Relaxed structures from a DFT study of a C vacancy near the interface of SiO2 on 4H-SiC(1-100)

They can include metastable forms and reference structures, such as a clean host or a free molecule. Learned potentials proposed many of the starting structures, and made any amorphous part.

A periodic cell (C159H8O138Si224, charge -1, net moment 1 μB), relaxed in HSE06:
529
Lattice="12.3112 10.0772 0 -12.3112 10.0772 0 -0.1149 0.7693 25.09" pbc="T T T"
O -3.453 12.131 0.133
Si -4.687 5.173 0.208
Si 4.519 5.292 0.177
C -4.552 7.076 0.226
C 7.76 7.075 0.209
C -7.707 7.181 0.171
C 4.593 7.212 0.157
H -9.276 10.023 0.192
H 3.032 10.039 0.194
Si -4.684 15.239 0.212
Si 4.527 15.353 0.192
Si 1.47 5.306 0.327
C 1.478 7.198 0.257
Si 1.478 15.369 0.337
C 1.49 17.258 0.257
Si -1.567 5.157 0.372
C -1.577 7.046 0.396
Si -1.568 15.221 0.375
C -1.564 17.117 0.379
C -6.256 14.674 1.049
Si 3.007 2.79 1.122
C -3.159 4.542 1.147
Si -9.254 7.757 1.146
Si -6.151 7.767 1.08
Si 3.051 7.771 1.142
Si 6.162 7.774 1.06
Si 3.034 12.862 1.141
C 6.077 14.652 1.068
Si -3.126 2.698 1.245
Si -0.024 2.652 1.173
C -0.016 4.539 1.186
C 3.025 4.686 1.186
Si -3.107 7.757 1.243
Si -0.04 7.77 1.208
Si 9.216 7.756 1.212
C -9.277 9.623 1.214
C -6.17 9.634 1.191
C -0.089 9.646 1.224
C 3.039 9.638 1.216
C 6.168 9.659 1.175
C 9.193 9.655 1.198
Si -0.004 12.735 1.193
Si -6.248 12.761 1.176
Si 6.102 12.771 1.157
C -0.009 14.62 1.198
C -3.153 14.671 1.159
C 3.037 14.753 1.201
Si -0.031 17.837 1.199
C -0.078 19.716 1.212
C -3.135 9.63 1.266
Si -3.168 12.856 1.586
C 1.515 2.089 2.037
Si -7.73 10.277 2.038
Si 4.593 10.283 2.036
C -7.813 12.172 2.004
C 4.559 12.18 2.018
C -1.571 2.081 2.086
Si -10.814 10.272 2.054
Si -1.597 10.267 2.141
Si 1.494 10.278 2.06
Si 7.666 10.267 2.104
Si 10.723 10.264 2.111
C -1.507 12.148 2.117
C 1.546 12.169 2.052
C 7.636 12.163 2.083
Si -4.69 10.277 2.167
Si -6.198 5.213 2.89
Si -3.127 5.205 2.935
Si 6.122 5.217 2.874
C -6.161 7.105 2.874
C 3.056 7.14 2.926
C 6.151 7.124 2.856
Si -3.132 15.318 2.934
C 3.058 17.212 2.933
Si -0.025 5.2 2.959
Si 3.051 5.251 2.951
C -3.1 7.089 2.98
C -0.023 7.099 2.961
Si -0.027 15.28 2.966
Si 3.049 15.327 2.963
C -3.092 17.211 2.967
C -0.021 17.182 2.958
Si -4.488 12.774 3.576
Si -1.562 2.701 3.845
Si 1.526 2.706 3.818
C -4.664 4.586 3.816
C -1.578 4.585 3.828
C 1.517 4.596 3.846
C 4.591 4.6 3.799
Si -4.645 7.715 3.837
Si 1.517 7.747 3.833
Si 7.667 7.738 3.818
Si -7.702 7.751 3.794
Si 4.609 7.752 3.784
C -10.806 9.636 3.832
C -7.713 9.635 3.817
C 1.503 9.634 3.835
C 4.598 9.641 3.814
Si -7.71 12.781 3.778
Si 1.525 12.783 3.832
Si 4.577 12.785 3.809
Si 7.657 12.779 3.841
C -4.664 14.696 3.796
C -1.579 14.669 3.83
C 4.589 14.673 3.817
Si -1.557 17.817 3.849
Si 1.518 17.825 3.833
Si -1.561 7.726 3.856
C -4.642 9.57 3.903
C -1.568 9.608 3.885
C 7.671 9.627 3.858
C 10.743 9.627 3.867
Si -1.546 12.769 3.867
C 1.517 14.674 3.855
C -6.115 12.157 4.574
Si -0.023 0.186 4.728
C -0.019 2.082 4.714
Si -9.253 10.262 4.701
Si -6.168 10.269 4.698
Si -3.107 10.251 4.75
Si -0.026 10.26 4.738
Si 3.052 10.261 4.705
Si 6.127 10.263 4.714
Si 9.208 10.259 4.74
C -3.078 12.133 4.733
C -9.249 12.158 4.694
C -0.002 12.157 4.736
C 3.055 12.156 4.711
C 6.117 12.155 4.699
C 9.206 12.154 4.725
Si -4.648 5.215 5.599
Si -1.569 5.22 5.604
Si 1.512 5.224 5.617
Si 4.598 5.222 5.572
C -7.709 7.12 5.582
C -4.639 7.095 5.613
C -1.56 7.106 5.626
C 1.516 7.118 5.615
C 4.603 7.121 5.572
C 7.673 7.118 5.594
Si -4.648 15.294 5.565
Si -1.571 15.3 5.6
Si 1.509 15.302 5.624
Si 4.593 15.302 5.59
C -1.559 17.193 5.618
C 1.516 17.197 5.616
Si -6.143 12.775 6.378
C -6.182 14.663 6.448
Si -0.026 2.704 6.483
C -3.101 4.586 6.489
C -0.037 4.593 6.5
C 3.06 4.594 6.489
Si -6.172 7.745 6.475
Si -3.101 7.735 6.5
Si -0.027 7.739 6.508
Si 3.065 7.738 6.481
Si 6.139 7.741 6.47
C -9.26 9.629 6.481
C -6.176 9.633 6.48
C -3.091 9.618 6.519
C -0.024 9.626 6.51
C 3.051 9.628 6.484
C 6.134 9.63 6.484
C 9.217 9.63 6.508
Si -9.254 12.78 6.457
Si -3.096 12.774 6.475
Si -0.026 12.781 6.495
Si 3.048 12.78 6.477
Si 6.127 12.776 6.463
Si 9.215 12.777 6.495
C -3.103 14.669 6.478
C -0.038 14.672 6.505
C 3.057 14.671 6.502
C 6.121 14.661 6.472
Si -3.102 17.818 6.49
Si -0.027 17.818 6.506
Si 3.064 17.818 6.485
C -0.025 19.706 6.502
Si -7.713 10.26 7.343
C -7.693 12.155 7.284
C -4.639 12.152 7.336
C 4.593 12.15 7.331
C -1.553 2.084 7.396
C 1.508 2.078 7.35
Si -10.798 10.261 7.371
Si -4.634 10.26 7.364
Si -1.557 10.263 7.399
Si 1.511 10.26 7.379
Si 4.592 10.256 7.354
Si 7.675 10.26 7.369
Si 10.756 10.263 7.394
C -1.554 12.163 7.401
C 1.506 12.154 7.367
C 7.668 12.153 7.354
C -6.165 7.115 8.247
C 6.148 7.111 8.239
Si -6.182 15.293 8.214
Si 6.125 15.3 8.234
Si -3.098 5.224 8.264
Si -0.045 5.223 8.28
Si 3.06 5.219 8.271
C -3.096 7.114 8.276
C -0.034 7.115 8.293
C 3.066 7.114 8.269
Si -3.099 15.3 8.251
Si -0.047 15.301 8.282
Si 3.057 15.298 8.283
C -3.097 17.195 8.267
C -0.034 17.194 8.291
C 3.065 17.193 8.273
Si -7.701 12.779 9.044
Si 1.495 2.695 9.114
C -4.652 4.592 9.096
C 1.495 4.585 9.143
Si -7.686 7.732 9.138
Si -4.633 7.746 9.149
Si 4.627 7.727 9.135
Si 7.678 7.743 9.143
C -7.711 9.616 9.114
C -4.626 9.631 9.14
C 4.6 9.612 9.12
C 7.684 9.63 9.141
Si -4.644 12.781 9.098
Si 1.492 12.772 9.128
Si 4.597 12.779 9.078
Si 7.667 12.782 9.117
C -4.652 14.669 9.085
Si -1.553 2.71 9.18
C -1.579 4.601 9.211
C 4.615 4.59 9.152
Si -1.577 7.745 9.185
Si 1.518 7.74 9.151
C -10.806 9.627 9.152
C -1.549 9.634 9.179
C 1.506 9.626 9.158
C 10.761 9.635 9.174
Si -1.555 12.787 9.18
C -1.582 14.68 9.209
C 1.492 14.663 9.151
C 4.612 14.669 9.168
Si -1.579 17.822 9.18
Si 1.516 17.818 9.151
C -9.245 12.122 9.887
C -6.196 12.144 9.939
C 3.058 12.12 9.911
Si -9.245 10.226 9.996
Si 3.065 10.223 10.005
Si -6.178 10.263 9.98
Si -3.091 10.273 10.038
Si 6.132 10.261 9.985
Si 9.22 10.271 10.039
C 6.114 12.144 9.954
C -3.114 12.155 10.009
C 9.201 12.155 10.014
C -0.007 2.094 10.098
Si -0.019 10.268 10.083
C -0.01 12.172 10.107
Si -0.018 20.345 10.078
Si -4.659 5.233 10.838
Si -4.66 15.308 10.827
Si 1.486 5.232 10.906
C -7.642 7.113 10.926
C -4.628 7.132 10.934
C 1.522 7.122 10.928
C 4.67 7.11 10.921
C 7.683 7.131 10.929
Si 1.483 15.31 10.913
C 1.52 17.201 10.93
Si 4.653 5.216 10.961
Si -1.592 5.255 11.013
C -1.598 7.148 10.993
Si -1.594 15.332 11.011
Si 4.651 15.296 10.974
C -1.6 17.226 10.99
Si -9.267 12.774 11.584
Si 3.039 12.775 11.603
C 3.039 4.584 11.725
C -6.169 9.679 11.748
Si -6.239 12.752 11.687
Si 6.071 12.752 11.702
C 3.036 14.663 11.736
C -3.189 4.563 11.777
Si 3.115 7.692 11.764
Si -6.133 7.806 11.824
Si -0.027 7.759 11.804
Si 6.179 7.803 11.82
C -9.233 9.567 11.782
C 3.079 9.565 11.788
C -3.087 9.696 11.83
C 6.142 9.677 11.751
C 9.224 9.695 11.829
Si -3.101 12.762 11.777
Si 9.213 12.762 11.782
C -6.102 14.623 11.836
C -3.192 14.641 11.772
C 6.21 14.625 11.848
Si -0.029 17.836 11.803
Si 3.113 17.771 11.765
Si -0.007 2.749 11.909
C -0.042 4.645 11.918
Si -3.136 7.82 11.868
C -0.015 9.623 11.882
Si -0.011 12.827 11.917
C -0.046 14.724 11.924
Si -3.137 17.895 11.865
C -0.016 19.7 11.877
C 1.622 2.049 12.631
Si -7.715 10.28 12.632
Si 4.596 10.278 12.64
C 1.618 12.128 12.646
C -7.791 12.168 12.568
C -4.707 12.2 12.618
C 4.519 12.168 12.582
C 7.608 12.199 12.625
C -1.57 2.086 12.701
Si -10.737 10.221 12.674
Si 1.574 10.221 12.68
Si -4.661 10.335 12.655
Si 7.652 10.333 12.656
C -1.576 12.164 12.703
Si -1.547 10.293 12.783
Si 10.765 10.292 12.781
O -3.614 4.941 13.131
O -3.619 15.019 13.125
O 3.285 6.919 13.216
O 3.282 17 13.22
O -0.07 7.097 13.305
O -0.076 17.177 13.304
Si 2.989 5.33 13.427
Si 2.987 15.411 13.436
O -5.925 7.511 13.455
O 6.386 7.509 13.451
O -3.34 7.572 13.501
Si -5.16 14.522 13.496
Si 7.157 14.521 13.506
O -3.341 17.647 13.497
Si 0.085 5.502 13.604
Si 0.08 15.583 13.608
H -1.636 2.477 13.725
H -1.647 12.555 13.726
O 2.128 2.524 13.911
O 2.124 12.602 13.927
O -4.999 12.912 13.855
O 7.32 12.911 13.864
H -7.677 9.835 14.04
H 4.638 9.83 14.046
Si -8.545 12.855 14.098
Si 3.763 12.856 14.111
O 1.567 5.242 14.175
O -10.579 9.721 14.209
O -4.701 9.735 14.172
O 1.735 9.721 14.214
O 7.611 9.732 14.173
O 1.563 15.325 14.18
O 4.001 4.401 14.303
Si -4.654 8.11 14.324
Si 7.657 8.107 14.321
O 3.998 14.481 14.313
O -1.488 9.84 14.361
O 10.82 9.836 14.358
O -5.674 5.116 14.844
O -0.917 5.089 14.801
O -5.688 15.196 14.831
O -0.916 15.172 14.811
O -8.118 12.169 15.47
O 4.193 12.167 15.48
O 2.794 7.749 15.74
Si 1.766 9.01 15.658
O 2.789 17.826 15.742
Si 1.763 19.087 15.654
O -4.653 7.843 15.92
O 7.655 7.841 15.917
Si -1.122 9.429 15.888
Si -1.126 19.502 15.885
O 0.24 8.543 15.957
O 0.237 18.617 15.953
Si -0.972 4.687 16.365
O -7.238 6.416 16.445
Si -0.964 14.769 16.375
Si -6.204 15.243 16.356
Si 6.106 15.245 16.364
O -1.289 3.103 16.454
O 5.077 6.416 16.453
O -1.285 13.186 16.463
O -2.352 8.696 16.605
O -2.356 18.772 16.605
O -10.021 10.105 16.738
O 2.294 10.105 16.742
Si -8.323 7.534 16.825
Si 3.988 7.532 16.827
O -0.794 10.712 16.793
O 11.517 10.708 16.789
Si -8.112 12.923 16.902
Si 4.203 12.92 16.911
O -6.826 13.872 16.943
O 5.488 13.871 16.948
O 2.955 3.857 17.098
O 0.452 4.933 17.135
O -2.184 5.452 17.089
O -7.683 9.031 17.077
O 4.63 9.027 17.084
O 2.959 13.932 17.108
O 0.46 15.01 17.145
O -2.171 15.537 17.104
O -4.889 5.283 17.242
Si -3.802 8.367 17.235
Si 8.503 8.367 17.233
O -4.874 15.348 17.215
Si -0.614 2.043 17.47
Si -0.612 12.122 17.477
O 0.933 2.432 17.716
Si -8.713 10.156 17.703
Si 3.6 10.154 17.71
O 0.936 12.509 17.726
Si 1.533 3.932 17.839
O 4.195 11.648 17.919
O -8.121 11.652 17.91
Si 1.538 14.007 17.85
Si -3.518 5.54 18.001
O -4.529 9.647 17.971
O 7.778 9.648 17.97
Si -3.518 15.617 17.997
O 3.251 7.117 18.213
O 3.264 17.196 18.216
O -3.635 7.149 18.325
O -3.649 17.224 18.322
O -1.279 2.145 18.928
O -1.278 12.225 18.935
O -3.446 4.375 19.142
O -3.456 14.453 19.14
O -9.11 9.61 19.176
O 3.198 9.607 19.18
O 1.806 4.345 19.373
O 1.815 14.415 19.385
Si -4.305 10.216 19.511
Si 8.004 10.216 19.51
Si -8.975 8.034 19.554
Si 3.331 8.03 19.553
O 9.573 9.802 19.647
O -2.737 9.802 19.652
O -4.435 11.878 19.787
O 7.876 11.879 19.79
O 4.811 7.777 20.137
O -7.502 7.786 20.153
Si -3.775 13.348 20.316
Si 8.544 13.347 20.318
O -0.623 8.199 20.377
O -0.62 18.264 20.367
Si -1.04 2.181 20.529
O 2.075 7.646 20.463
O -5.316 9.33 20.473
O 6.99 9.331 20.473
Si -1.044 12.269 20.537
O 2.075 17.724 20.456
Si -1.652 9.406 20.778
Si -1.65 19.471 20.766
Si 1.197 4.364 20.87
Si 1.207 14.435 20.883
O 0.184 3.112 21.003
O 0.39 5.768 21.044
O 0.185 13.192 21.014
O -2.415 2.816 21.086
Si 0.609 7.375 21.08
Si -6.215 8.083 21.08
Si 6.084 8.088 21.079
O 11.519 10.745 21.053
O -0.799 10.758 21.067
O -2.42 12.909 21.086
O 0.405 15.841 21.054
Si 0.614 17.448 21.077
O -5.386 6.696 21.255
O 6.909 6.703 21.276
O -4.547 14.285 21.429
O 7.787 14.29 21.438
O 2.416 4.171 21.948
O -2.635 9.015 21.987
O 9.674 8.985 21.967
O 2.427 14.232 21.961
Si -4.513 5.675 22.18
Si -4.526 15.742 22.18
O -3.084 16.518 22.349
O -3.083 6.469 22.369
O -6.839 8.355 22.535
O 5.428 8.384 22.516
O 0.63 7.906 22.59
O 0.631 17.985 22.585
Si -2.952 7.928 23.106
O -9.379 8.972 23.143
Si -2.943 17.972 23.087
O 2.895 9.052 23.163
Si 2.722 4.53 23.5
Si 2.739 14.588 23.514
Si -7.842 8.931 23.641
Si 4.442 8.968 23.633
O -4.994 5.481 23.727
Si 1.366 8.826 23.676
O -11.554 10.303 23.707
O 0.656 10.306 23.699
O -4.988 15.548 23.729
Si 1.405 18.872 23.671
O 4.071 5.438 23.756
O -7.353 10.489 23.768
O 4.965 10.52 23.756
O 4.09 15.493 23.771
O 1.439 5.443 23.914
O -4.329 8.246 23.941
O 7.995 8.24 23.924
O 10.489 10.949 23.915
O -4.686 11.003 23.929
O 7.647 10.984 23.883
O 1.457 15.501 23.927
H -1.633 5.523 24.047
O -1.91 11.138 24.009
O -1.683 8.164 24.09
H -1.62 15.569 24.055
O -1.668 18.194 24.063
Si -0.335 1.037 24.589
O 2.826 3.28 24.565
Si -6.169 11.203 24.608
Si -0.383 11.157 24.615
Si 6.174 11.205 24.578
Si 9.068 11.288 24.628
O 2.861 13.342 24.584
O -0.105 2.655 24.785
Si -3.333 11.344 24.777
O -6.428 12.803 24.773
O -0.065 12.759 24.798
O 5.967 12.812 24.767
O 9.08 12.908 24.834
